Calculated properties

ScVB$_{3}$ (space group #63) / r²SCAN / average imaginary part of the interband relative permittivity (800–2500 nm) 21
MnP$_{2}$O$_{7}$ (space group #14) / HSE06 / theoretical direct band gap 3.03 eV
MgZnMnSiO$_{6}$ (space group #64) / HSE06 / theoretical band-gap energy 3.1 eV
CsRbMgPb (space group #11) / r²SCAN + spin-orbit coupling / spin-splitting energy ΔE (VB) 0.00 meV / α (VB spin splitting) 0.00 eV Å / conduction-band spin splitting 0.00 meV / SOC-induced spin-splitting parameter α (conduction band) 0.00 eV Å